DFT results

BaSrMnSnO₆ (P3m1) by r²SCAN (remark: doubtful: it includes the strain energy of another functional's geometry) -> formation energy referenced to the P3̄m1 phases of Ba₂MnSnO₆ and Sr₂MnSnO₆ 6.542 meV atom⁻¹